Calculated properties

1. Co4 Pt3 (space group I4/mmm, no. 139): PBEsol ΔHf -0.04 eV atom⁻¹
2. WSeTe (space group Pmmn), sheet, 2 layers: optB86b-vdW electron affinity χ 3.92 eV
3. (100)-oriented Ba2 Bi2 Mg1 surface (space group Cmc21, no. 36), film thickness 7.5 Å: MS-PBEl ionization potential (IP) 3.26 eV
4. (11-20)-oriented Mg2 Ni1 O3 surface (space group P-3m1, no. 164), film thickness 7.5 Å: HSE06 highest spin moment of any atom 1.737 Bohr magnetons
5. (10-10)-oriented Al3 Ga2 Pt1 Sc3 surface (space group P-62m, no. 189), film thickness 11.5 Å: HSE12 (remark: doubtful: it includes the strain energy of another functional's geometry) surface energy 1.85 J/m²
6. Ge2 Mo1 Si2 W1 (space group Amm2, no. 38), v_Mo^{0}, simulation box of 36 atoms: r²SCAN+SOC D(E) averaged from about 0.4 eV below to about 0.4 eV above EF 0.149 states/eV per atom
7. Li2BrI (space group Cm), (010) surface, 4.3 Å film: HISS theoretical minimum vertical band gap 6.214 eV
8. NaCN4H3O (space group Pmma, no. 51), nanosheet, 1-layer-thick film: r2SCAN electron affinity χ 1.19 eV